DFT results

Ru(0001) (bare) vs. β-Si3N4(0001) (OH: 6.0 nm⁻², NH: 6.0 nm⁻²), initial uptake of tricarbonyl(trimethylenemethane)ruthenium with no inhibitor, precursor at 10 Pa
functional: transition-state theory on rev-vdW-DF2//r2SCAN+rVV10 (no better than guessing on published processes)
remark: this method missed its lab check on sticking probabilities; first steps on ideal surfaces, not a film's selectivity; the limits are for a further step that takes 1 s or no time; the slab has a lower form; this approach missed its lab check on selectivity; uptake on Ru(0001) may be too high; uptake on hydroxylated Si3N4 may be too low
lower limit of log10 of the uptake rate on Ru(0001) over that on hydroxylated Si3N4 (250 °C): 13.0
lower limit of log10 of the uptake rate on Ru(0001) over that on hydroxylated Si3N4 (350 °C): 11.6
upper limit of log10 of the uptake rate on Ru(0001) over that on hydroxylated Si3N4 (250 °C): 15.4
upper limit of log10 of the uptake rate on Ru(0001) over that on hydroxylated Si3N4 (350 °C): 14.6